DFT results

monoclinic BiBr8Nb in No. 12, +1.5% equibiaxial strain in (001) by PBE+D3(BJ) → unit cell dimension a 12.26 angstrom, unit-cell parameter b 8.160 angstrom, unit-cell parameter c 8.864 angstrom, D_calc 4.768 g/cc, average nearest-neighbor distance 2.603 angstrom, shortest Bi–neighbor distance in the first coordination shell 2.752 angstrom
Cd5ZnS6 in P3m1, +1% biaxial strain in the (0001) plane by DFT (PBEsol) → unit cell dimension a 4.099 angstrom, unit-cell parameter c 19.82 angstrom, D_calc 4.720 g/cc, average nearest-neighbor distance 2.478 angstrom, shortest S–neighbor distance in the first coordination shell 2.325 angstrom, distance from sulfur to the furthest atom in its first coordination sphere 2.531 angstrom
orthorhombic Ge2Pd2Ru3Si3 in No. 65, pressure: 1.5 GPa by r2SCAN meta-GGA → unit cell dimension a 4.228 angstrom, unit-cell parameter b 21.36 angstrom, unit-cell parameter c 2.969 angstrom, D_calc 9.233 g/cc, average nearest-neighbor distance 2.565 angstrom, shortest Si–neighbor distance in the first coordination shell 2.560 angstrom
tetragonal C2MoV in No. 123 by DFT (PBE) → unit cell dimension a 3.026 angstrom, unit-cell parameter c 4.267 angstrom, D_calc 7.262 g/cc, average nearest-neighbor distance 2.133 angstrom, shortest C–neighbor distance in the first coordination shell 2.133 angstrom, distance from carbon to the furthest atom in its first coordination sphere 2.140 angstrom
Hf2Nb2CrN5 in R3m by DFT (PBEsol) → unit cell dimension a 3.110 angstrom, unit-cell parameter c 37.27 angstrom, D_calc 10.61 g/cc, average nearest-neighbor distance 2.165 angstrom, shortest Hf–neighbor distance in the first coordination shell 2.190 angstrom, distance from hafnium to the furthest atom in its first coordination sphere 2.208 angstrom
FeCo2Ni3 in P2/m by DFT-LDA → unit cell dimension a 4.252 angstrom, unit-cell parameter b 2.409 angstrom, unit-cell parameter c 5.953 angstrom, D_calc 9.531 g/cc, average nearest-neighbor distance 2.401 angstrom, ∠(a, c) of the conventional cell 91.63 deg
tetragonal Eu2Ga10Ni in No. 139 by PBE+U → unit cell dimension a 4.356 angstrom, unit-cell parameter c 27.00 angstrom
tetragonal BaMnSb2 in No. 139, +1.5% strain applied along the [110] axis by r2SCAN meta-GGA → unit cell dimension a 4.503 angstrom, unit-cell parameter c 24.66 angstrom, D_calc 5.790 g/cc, average nearest-neighbor distance 3.071 angstrom, shortest Mn–neighbor distance in the first coordination shell 2.774 angstrom, distance from manganese to the furthest atom in its first coordination sphere 2.774 angstrom; vs expt.: unstrained BaMnSb2 (D023, I4/mmm): a = 4.53, c = 24.34 Å